| crystal | space group | case | theory | remark | result |
|---|---|---|---|---|---|
| Nb<sub>3</sub>Sb<sub>2</sub>Te<sub>5</sub> | I-43m | H<sub>i</sub> defect | r²SCAN with HSE06 band edges | - | unpaired electrons (charge +1) 0.00; unpaired electrons (charge 0) 1 |
| sellaite (magnesium difluoride) | - | (101) slab, top layer F, then Mg, from the bulk band edges | HSE06 | - | electron affinity 1.07 eV |
| T2-MgAl<sub>2</sub>C<sub>2</sub> | - | (10-10) slab, top layer a half layer of Mg, then AlC, from the bulk band edges | HSE06 | - | ionization potential 3.60 eV |
| SrCa(CO<sub>3</sub>)<sub>2</sub> | Pmc2<sub>1</sub> | V<sub>O</sub> defect, 2b site (0.5, 0.15, 0.88), under growth conditions most favorable to the defect | r²SCAN with HSE06 band edges | - | formation energy with Fermi level at valence band top (charge +2) -2.74 eV; formation energy with Fermi level at valence band top (charge +1) -0.66 eV; formation energy with Fermi level at valence band top (charge 0) 2.02 eV; formation energy with Fermi level at valence band top (charge -1) 7.77 eV; formation energy with Fermi level at valence band top (charge -2) 14.30 eV |
| alpha-aluminum(III) oxide | R-3c | nearest-neighbor Mg<sub>Al</sub>–Cu<sub>i</sub> pair | r2SCAN | the host may rearrange around Mg_Al–Cu_i(-2); Mg_Al–Cu_i can rearrange into a lower defect | metastable transition level above valence band (-1/-2) 6.31 eV |
| Pt<sub>4</sub>AlSi<sub>3</sub> | Pm | (100) slab, top layer Si, then 2 Pt and, on the other side, top layer Si, then 2 Pt, Si and Al | r2SCAN | - | mean surface energy 1.88 J/m²; mean tensile surface stress averaged over directions 2.8 N/m |
| Sr6Se5S | C2/m | (131) surface, ending in Sr6Se5S over Sr6Se5S, from the bulk band edges | HSE06 | - | electron affinity 1.96 eV |
| Zr<sub>6</sub>ON | R32 | neutral V<sub>N</sub> defect, nitrogen-rich environment | r2SCAN | - | defect formation energy 4.13 eV |
| Hf<sub>4</sub>ZrN<sub>5</sub> | I4/m | (110) slab, top layer HfN, then HfN and HfN | r2SCAN | - | work function 2.74 eV |
| monoclinic hafnium(IV) oxide | P2<sub>1</sub>/c | nearest-neighbor Ba<sub>Hf</sub>–Li<sub>i</sub> pair | r2SCAN | the host may rearrange around Ba_Hf–Li_i(+1); the host may rearrange around Ba_Hf(0) | binding energy (positive if they attract) (Ba_Hf(0) + Li_i(+1) → Ba_Hf–Li_i(+1)) 0.34 eV |
| Bi<sub>2</sub>Se | P-3m1 | (01-11) slab, top layer Se, then Bi | r²SCAN+rVV10 | - | surface energy 0.52 J/m² |
| Ag<sub>2</sub>HfTe<sub>3</sub> | C2/m | (20-1) slab, top layer Te, then Te and HfTe, from the bulk band edges | r²SCAN+rVV10 | - | electron affinity 4.36 eV |